Computed values

With LAK ΔSCF on r2SCAN geometries, we obtain for an In atom (with a share of the trapped electrons; neighbours O at 2.13, 2.15 and 2.16 Å; nearest metal Zn at 2.51 Å; 2.85 Å from the defect) at interstitial H (charge -1; as a hydroxyl; nearest metals Ga at 2.4 Å, In at 2.5 Å, Zn at 2.7 Å, In at 2.9 Å and In at 3.0 Å) in amorphous InGaZnO4 of low density (4.75 g/cm³) (remark: not checked against measurements; a learned potential made the glass; metals trap two of the electrons, and in HSE06 such forms are almost never as stable as charge +1; without the cell's charged background, about 0.2 eV higher per unit of positive charge) an E_B(In 3d) − ⟨E_B(In 3d, defect-free film)⟩ of -0.61 eV.